DFT results

According to r2SCAN+SOC, ScZn3P3 (space group P63/mmc) (remark: The undoped crystal's own electrons and holes change the coefficient by 10 μV/K or more up to 10¹⁹ per cm³ at 600 K and up to 10²⁰ at 900 K, and the second set's often at heavier doping and lower temperature too. Those values hang on the gap, and on giving electrons and holes the same relaxation time. r2SCAN usually makes a gap too narrow) has a undoped Seebeck coefficient (a, 300 K) of 54 μV/K, a undoped Seebeck coefficient (a, 600 K) of 6 μV/K, a undoped Seebeck coefficient (a, 900 K) of -12 μV/K and a undoped Seebeck coefficient (c, 300 K) of 397 μV/K.
According to HSE06+SOC, Sc1 Se3 Sn1 (space group Cmc21) has a undoped Seebeck coefficient (600 K) of 4 μV/K.
At the r2SCAN+SOC level, S2 W1 (space group P-6m2) (remark: The undoped crystal's own electrons and holes change the coefficient by 10 μV/K or more up to 10¹⁸ per cm³ at 900 K, and the second set's often at heavier doping and lower temperature too. Those values hang on the gap, and on giving electrons and holes the same relaxation time. r2SCAN usually makes a gap too narrow. HSE06 gives these bands a gap of 1.59 eV) shows a undoped Seebeck coefficient (600 K) of -190 μV/K.
According to HSE06+SOC, Ba2 In1 Se5 Y1 (space group Cmc21) has a undoped Seebeck coefficient (a, 900 K) of -939 μV/K, a undoped Seebeck coefficient (b, 900 K) of -68 μV/K and a undoped Seebeck coefficient (c, 900 K) of -843 μV/K.
At the r2SCAN+SOC level, α-FeP4 (remark: The undoped crystal's own electrons and holes change the coefficient by 10 μV/K or more up to 10¹⁸ per cm³ at 900 K, and the second set's often at heavier doping and lower temperature too. Those values hang on the gap, and on giving electrons and holes the same relaxation time. r2SCAN usually makes a gap too narrow) shows a undoped Seebeck coefficient (best conducting, 600 K) of -592 μV/K and a undoped Seebeck coefficient (second, 600 K) of 222 μV/K.
According to HSE06+SOC, ordered In0.5Ga2.5As2 (space group R3m) has a undoped Seebeck coefficient (600 K) of 0 μV/K.
At the HSE06+SOC level, Rb1 Te2 Y1 (space group P63/mmc) shows a undoped Seebeck coefficient (a, 900 K) of 58 μV/K.
At the r2SCAN+SOC level, N1 Sb1 Sr4 Te1 (space group Cmcm) (remark: The undoped crystal's own electrons and holes change the coefficient by 10 μV/K or more up to 10¹⁹ per cm³ at 900 K, and the second set's often at heavier doping and lower temperature too. Those values hang on the gap, and on giving electrons and holes the same relaxation time. r2SCAN usually makes a gap too narrow. HSE06 gives these bands a gap of 1.09 eV) shows a undoped Seebeck coefficient (c, 300 K) of -312 μV/K.